DFT results

Calculations on Al5P2As3 (I-4m2) with MACE-MPA-0 (machine-learned potential) yield a cell volume per atom of 22 Å3/atom.